bare W(110) versus amorphous Si3N4 with surface densities of 4.3 nm⁻² NH2 and 4.3 nm⁻² NH, initial uptake of bis(tert-butylimido)bis(dimethylamido)molybdenum after the inhibitor (dimethylamino)trimethylsilane (100 Pa; a layer with a one-molecule gap in each cell wherever it stays), precursor gas at 10 Pa by transition-state theory on rev-vdW-DF2//r2SCAN+rVV10 (no better than guessing on published processes) (remark: this method missed its lab check on sticking probabilities; first steps on ideal surfaces, not a film's selectivity; one patch of a glass that a learned potential made; the slab has a lower form; this approach missed its lab check on selectivity; uptake on W(110) may be too high) → log10 of the W(110)/Si3N4 uptake rate ratio at 150 °C 6.9, log10 of the W(110)/Si3N4 uptake rate ratio at 250 °C 7.3, log10 of the W(110)/Si3N4 uptake rate ratio at 350 °C 7.5